Simulation summary

| Compound | Symmetry | System | Method | Remark | Formation energy [eV] |
|---|---|---|---|---|---|
| NpB2 | P6/mmm, no. 191 | neutral V_Np, B-rich limit, 24-atom supercell | OFR2 | doubtful: it includes the strain energy of another functional's geometry | 2.52 |
| Zn2IrMgO6 | R3, no. 146 | neutral V_Ir, supercell size: 40 atoms, reference: pure elements | MS-PBEl | doubtful: it includes the strain energy of another functional's geometry | 7.08 |
| V4Co3CaO12 | Im-3, no. 204 | neutral Co_V, supercell size: 40 atoms, reference: pure elements | r²SCAN+rVV10 | doubtful: the run may have ended in a false, metastable or unconverged electronic or spin state | 4.23 |
| LaNiGa | P63/mmc | neutral Ga vacancy, 24-atom cell, from the pure elements | DFT-r2SCAN | - | 1.81 |
| Al8CuAgW2 | P312, no. 149 | neutral V_W (next to 9 Al and 3 Cu), supercell size: 36 atoms, reference: pure elements | DFT-HSE06 | doubtful: it includes the strain energy of another functional's geometry | 1.14 |
| WZr3N6 | Cmc21, no. 36 | neutral V_Zr (site 2 of 2), supercell size: 40 atoms, reference: pure elements | PET-OMat-S (machine-learned potential) | - | 7.42 |
| Ga6LaCa2 | P-31m, no. 162 | neutral V_Ga, supercell size: 54 atoms, reference: pure elements | PET-OMat-S (machine-learned potential) | - | 1.64 |
| Co4WNb | P-3m1, no. 164 | neutral W_Nb, supercell size: 36 atoms, reference: pure elements | DFT-HSE06 | doubtful: it includes the strain energy of another functional's geometry | 0.71 |
| B3N2As | P3m1, no. 156 | neutral B_As (site 1 of 2), supercell size: 48 atoms, reference: pure elements | r²SCAN+rVV10 | - | -3.09 |
| Ni4Pt5Fe4 | P-1, no. 2 | neutral V_Fe, supercell size: 26 atoms, reference: pure elements | DFT-r2SCAN | - | 1.57 |
| Zn2CuP2O8 | P-1, no. 2 | neutral V_Zn, supercell size: 26 atoms, reference: pure elements | SevenNet-0 (machine-learned potential) | - | 4.88 |
| CaBe2Ge2-type Ni2CeAs2 | - | neutral V_Ni (5-fold site), supercell size: 30 atoms, reference: pure elements | DFT-PBEsol | - | 0.89 |
| TlBaO6I | P312, no. 149 | neutral Cu_i, supercell size: 27 atoms, reference: pure elements | DFT-PBEsol | doubtful: a label or description may not fit the structure that was computed | 0.89 |
| Cu3Na2RbP2 | R-3m, no. 166 | neutral P_i, supercell size: 32 atoms, reference: pure elements | SevenNet-l3i5 (machine-learned potential) | - | 1.17 |
| Ag2Pd9Sc | P4/mmm, no. 123 | neutral Sc_Pd (site 3 of 4), supercell size: 24 atoms, reference: pure elements | DFT-PBEsol | - | -2.62 |
| Ti2WSi2 | P4/mbm | neutral Si vacancy, 30-atom cell, from the pure elements | DFT-PBEsol | - | 3.28 |